Simulation summary

monoclinic Mg$_2$PtSn$_2$ in C2/m, #12
functional: r²SCAN
ε″ (interband, 0.5 eV): 66
ε″ (interband, 0.75 eV): 33
ε″ (interband, 1 eV): 19
ε″ (interband, 1.25 eV): 16
ε″ (interband, 1.5 eV): 16
ε″ (interband, 2 eV): 18

tetragonal Sc$_2$TiRh$_3$ in P4/mmm, #123
functional: r²SCAN
ε″ (interband, 3 eV): 13
ε″ (interband, 5 eV): 13

hexagonal CaPdTe in P6$_3$/mmc, #194
functional: r²SCAN
ε″ (interband, 0.5 eV): 3.5
ε″ (interband, 0.75 eV): 2.8
ε″ (interband, 1 eV): 2.6
ε″ (interband, 1.25 eV): 2.9
ε″ (interband, 1.5 eV): 3.7
ε″ (interband, 2 eV): 8.2

tetragonal Y$_2$InAl in P4/mmm, #123
functional: r²SCAN
ε″ (interband, 3 eV): 13
ε″ (interband, 5 eV): 4.8

orthorhombic Pd$_2$RuSe$_2$ in Ibam, #72
functional: r²SCAN
ε″ (interband, 3 eV): 13
ε″ (interband, 5 eV): 5.6

monoclinic Ba$_2$In$_2$Bi$_2$Sb in C2/m, #12
functional: r2SCAN+rVV10
ε″ (interband, 0.5 eV): 37
ε″ (interband, 0.75 eV): 21
ε″ (interband, 1 eV): 11
ε″ (interband, 1.25 eV): 14
ε″ (interband, 1.5 eV): 14
ε″ (interband, 2 eV): 12

monoclinic Y$_2$Pt$_2$In$_3$ in C2/m, #12
functional: r²SCAN
ε″ (interband, 3 eV): 9.9
ε″ (interband, 5 eV): 7.5

orthorhombic LaAuAl in Pnma, #62
functional: r²SCAN
ε″ (interband, 3 eV): 10
ε″ (interband, 5 eV): 8.0

monoclinic Pd$_6$AgZn in C2/m, #12
functional: r²SCAN
ε″ (interband, 3 eV): 11
ε″ (interband, 5 eV): 5.4

trigonal NbMnGaC in P$\bar{3}$m1, #164
functional: r²SCAN
ε″ (interband, 0.5 eV): 25
ε″ (interband, 0.75 eV): 31
ε″ (interband, 1 eV): 30
ε″ (interband, 1.25 eV): 30
ε″ (interband, 1.5 eV): 26
ε″ (interband, 2 eV): 22

tetragonal Zr$_4$Cu$_3$P$_8$ in P$\bar{4}$m2, #115
functional: r²SCAN
ε″ (interband, 0.5 eV): 31
ε″ (interband, 0.75 eV): 21
ε″ (interband, 1 eV): 20
ε″ (interband, 1.25 eV): 21
ε″ (interband, 1.5 eV): 24
ε″ (interband, 2 eV): 21

hexagonal Mn$_4$GeC$_2$As in P$\bar{6}$m2, #187
functional: r²SCAN
ε″ (interband, 3 eV): 19
ε″ (interband, 5 eV): 12

orthorhombic BaZnIn$_2$Sn in Imm2, #44
functional: r²SCAN
ε″ (interband, 3 eV): 17
ε″ (interband, 5 eV): 4.3

LiPaIr in P4/nmm
functional: r²SCAN
ε″ (interband, 3 eV): 20
ε″ (interband, 5 eV): 14

orthorhombic Fe$_5$Co in Cmmm, #65
functional: r²SCAN
ε″ (interband, 0.5 eV): 25
ε″ (interband, 0.75 eV): 19
ε″ (interband, 1 eV): 19
ε″ (interband, 1.25 eV): 22
ε″ (interband, 1.5 eV): 21
ε″ (interband, 2 eV): 18

tetragonal Ca$_2$Zn$_7$Al in P$\bar{4}$m2, #115
functional: r²SCAN
ε″ (interband, 0.5 eV): 64
ε″ (interband, 0.75 eV): 37
ε″ (interband, 1 eV): 21
ε″ (interband, 1.25 eV): 17
ε″ (interband, 1.5 eV): 17
ε″ (interband, 2 eV): 14